According to HSE06, a Ga vacancy near the SiO2/GaN(1-100) interface (in GaN, 6.2 Å from interface 2, bonded to 4 N atoms) (remark: one site in one model; a metastable level; a broken-symmetry spin state; this method missed its lab check) has a defect transition level above the valence band of GaN for charge +1 → 0, without lattice relaxation after the transition of 1.08 eV, a lattice relaxation energy following the vertical +1 → 0 transition of 0.36 eV, a defect transition level above the valence band of GaN for charge 0 → +1, without lattice relaxation after the transition of 0.36 eV, a lattice relaxation energy following the vertical 0 → +1 transition of 0.35 eV and a ΔQ (+1/0) of 1.8 amu^½ Å. According to r2SCAN+rVV10 on r2SCAN geometries, an extra cobalt atom in organosilicate glass (SiCOH) with one methyl group per three Si (E_F at midgap) (remark: not checked against measurements; the glass is a bond-switching model; a higher charge may be more stable) has an equilibrium charge state of 1 e. At the PBEsol on rescaled r2SCAN geometries level, an isolated 3.16 nm thick (010) slab of hafnium disilicide (space group Cmcm, #63) (atomic layers: 21, termination: Si on Hf (both faces), unrelaxed first interlayer spacing: 2.10 Å, temperature: 300 K, current direction: [100]) (remark: not checked against measurements) shows a width-normalized ballistic conductance at ΔE_F = -0.2 eV of 15.8 G₀/nm, a width-normalized ballistic conductance at ΔE_F = -0.1 eV of 15.4 G₀/nm, a width-normalized ballistic conductance at ΔE_F = +0.1 eV of 14.7 G₀/nm and a width-normalized ballistic conductance at ΔE_F = +0.2 eV of 17.2 G₀/nm. According to optB88-vdW//rev-vdW-DF2, SiH2Cl2 adsorbed on the N(CH3)2-precovered Si-terminated NbSi2(10-12) surface (3.9 N(CH3)2/nm²) (A = 1.53 nm²) (remark: the same calculation in rev-vdW-DF2 missed its lab check on clean surfaces; an adsorbed state may be short-lived; it may split as it lands; it binds differently on the clean surface) has a weakening of adsorption relative to the clean surface (positive if weaker) of 0.31 eV. At the r2SCAN ΔSCF on r2SCAN+rVV10 geometries level, a surface Ga atom (bonded to 4 N, and to Al of the adsorbate; 1.1 Å below the adsorbate-free surface's top heavy atom) beside reacted AlMe3 (split into CH3Al (on Ga and N) and 2 × CH3 (on Ga)) on bare GaN(10-10) surface (adsorption density 1.01 nm⁻²) (remark: its lab check passed, but had no case like this; its calibration, in a metal, may not carry over; other products may be lower) shows an E_B(Ga 2p3/2) (adsorbate-free surface E_vac = 0, calibrated to one experimental line) of 1121.78 eV. At the harmonic transition-state theory on rev-vdW-DF2 level, the reaction SiF2CH3* → SiFCH3* + F* on Ni/Si-terminated NiSi(010) (axes b < a < c) (remark: this method missed its lab check on barriers) shows a log10 of the forward rate constant in s⁻¹ at 200 °C of 8.5, a log10 of the forward rate constant in s⁻¹ at 300 °C of 9.2, a log10 of the forward rate constant in s⁻¹ at 400 °C of 9.7 and a log10 of the reverse rate coefficient in s⁻¹ per surface site at 300 °C, for unit coverages of the reacting species of 5.9. At the r²SCAN level, an O atom (bonded to 1 In and 2 Ga; 2.57 Å from the defect) at an O vacancy holding one H (charge +1; as H on metal; the missing O was bonded to 1 In and 2 Ga; nearest metals Ga at 1.7 Å, In at 2.7 Å, Ga at 2.9 Å, Ga at 3.0 Å and Zn at 3.1 Å) in amorphous oxide with a metal composition of In:Ga:Zn = 1:2:1 (remark: not checked against measurements; a learned potential made the glass; without the cell's charged background, about 0.2 eV higher per unit of positive charge; with the core hole its sign may differ) shows an O 1s binding energy shift without final-state effects, relative to the O average in the defect-free film of -0.10 eV and an initial-state O 1s core-level binding energy shift relative to the same atom in the defect-free structure of 0.30 eV. At the PBEsol level, lattice diffusion of Be in fcc Rh (remark: the same calculation in r2SCAN missed its lab check) shows a sum of migration energy and any defect formation energy of 3.36 eV.